Calculated properties

compound, symmetry, system, theory, remark, surface energy γ [J/m^2]
rhombohedral ZnSnF₆, R3̄, "(101̄0) surface plane, 7.6 Å slab", GGA-PBEsol, -, 0.65
tetragonal Au₈Ge, I4/mmm, "(110) surface plane, 12.3 Å slab", HSE03, doubtful: it includes the strain energy of another functional's geometry, 0.92
monoclinic Cs₂SrZn₂S₄, C2/m, "(010) surface plane, 4.1 Å slab", r²SCAN, -, 0.45
TiNbVIr, F-43m, "(110) surface, 10.9 Å film", SOGGA, doubtful: it includes the strain energy of another functional's geometry, 2.86
orthorhombic Mg₂Pt₃Al, Cmmm, "(010) surface plane, 6.2 Å slab", HSE, doubtful: it includes the strain energy of another functional's geometry, 1.67
tetragonal Ta₄CoP, P4/mcc, "(101) surface plane, 5.7 Å slab", SevenNet-l3i5 (machine-learned potential), -, 2.13
cubic VIrCoAl, F4̄3m, "(110) surface plane, 6.2 Å slab", GGA-PBEsol, -, 2.30
monoclinic InGa₄AsSb₄, Cm, "(010) surface plane, 6.5 Å slab", HSE, -, 0.52
trigonal SrAu₂AgAl₂, P3̄m1, "(112̄0) surface plane, 8.8 Å slab", HSE, doubtful: it includes the strain energy of another functional's geometry, 0.95
LaAgF4, P4/mmm, "(101) surface, 9.9 Å film", HSE, -, 0.33
monoclinic PdAuAg₄, C2/m, "(100) surface plane, 8.5 Å slab", EAM (force field), -, 1.06
TiTa2Te4, C2/m, "(110) surface, 3.5 Å film", PET-OMat-S (machine-learned potential), -, 0.67